Within r2SCAN+rVV10, CoTeBr (P2₁/m) is found to have a bulk modulus B0 of 35 GPa. MnZn2 (Pmn21) was studied in DFT-PBEsol, where its atomic volume equals 13.2 Å³ per atom. Within DFT-r2SCAN, the Cr-Mn-Fe compound CrMn₂Fe (Fm3̄m) (remark: doubtful: the cell is unstable against strain in DFT) is found to have an elastic stiffness c11 of 20.92 GPa, an elastic stiffness c12 of 47.97 GPa and an elastic stiffness c44 of -39.76 GPa. Within DFT-r2SCAN, Be4CdSe5 (P3m1) is found to have a calculated Eg^dir of 1.339 eV. half-Heusler TiCoAs (F-43m) was studied in DFT-PBEsol, where its low-frequency dielectric constant equals 29.1. PtHf₃S₂Se₆ (P2/m) (+1% strain along the [010] axis, no transverse cell relaxation) was studied in vdW-DF-cx, where its calculated Eg^dir equals 0.368 eV. the La-Pd-Cu compound La₃Pd₄Cu₄ (Immm) (uniaxial [100] strain of +1%) was studied in DFT-HSE06, where its calculated band gap equals 0.00 eV. Within rVV10, C₆Br₆ (P2₁/c) ((100) in-plane biaxial strain of -1.5%) is found to have an atomic volume of 20.2 Å³ per atom.